Computed values

According to r2SCAN+D3(BJ), Bi4SOSe2Cl4 (space group Cm) (+4.5% uniaxial strain parallel to [001]) has a longest distance from Bi to its first shell of neighbours of 3.222 Å and a mean transverse strain of -1.069 %.

At the r2SCAN+D3(BJ) level, BaBi2O4 (space group C2/m) (at 1.5 GPa) shows a longest distance from Bi to its first shell of neighbours of 2.310 Å and a change in volume of -5.162 %.

At the DFT (r2SCAN) level, Na2LaBiTeS3 (space group Pm) (+0.5% uniaxial strain parallel to [001]) shows a longest distance from Bi to its first shell of neighbours of 3.055 Å and a mean transverse strain of -0.161 %.

According to r2SCAN+D3(BJ), BiSbSeTe2 (space group P2/m) (+0.75% uniaxial strain along [010]) has a longest distance from Bi to its first shell of neighbours of 3.062 Å and a mean transverse strain of -0.239 %.

At the DFT (r2SCAN) level, VBiO5 (space group C2/c) (under biaxial strain of +1.5% in the (001) plane) shows a longest distance from Bi to its first shell of neighbours of 2.129 Å and a strain normal to the (001) plane of -0.754 %.

At the r2SCAN+D3(BJ) level, SrBi2O4 (space group C2/m) (under biaxial strain of -1.5% in the (100) plane) shows a longest distance from Bi to its first shell of neighbours of 2.256 Å.

According to r2SCAN+D3(BJ), α-Bi2SeO5 (space group Aem2) (+0.8% uniaxial strain parallel to [001]) has a longest distance from Bi to its first shell of neighbours of 2.256 Å and a mean transverse strain of -0.245 %.

According to DFT (r2SCAN), ScInBiO2 (space group I4mm) (under biaxial strain of +2.4% in the (001) plane) (remark: doubtful) has a longest distance from Bi to its first shell of neighbours of 3.821 Å.

According to DFT (r2SCAN), B5P2AsBi2 (space group C2) (under an applied pressure of 10 GPa) has a longest distance from Bi to its first shell of neighbours of 2.299 Å and a change in volume of -6.761 %.

At the DFT (r2SCAN) level, Na2YBiO4 (space group P2/m) (under an applied pressure of 2.5 GPa) shows a longest distance from Bi to its first shell of neighbours of 2.384 Å and a change in volume of -2.913 %.

At the r2SCAN+D3(BJ) level, BiSb3STe5 (space group Pm) (+2.4% uniaxial strain parallel to [001]) shows a longest distance from Bi to its first shell of neighbours of 3.148 Å and a mean transverse strain of -0.422 %.

At the DFT (r2SCAN) level, Sr2AuBiO6 (space group C2/m) (-0.8% biaxial strain in the (010) plane) shows a longest distance from Bi to its first shell of neighbours of 2.156 Å and a strain normal to the (010) plane of 0.773 %.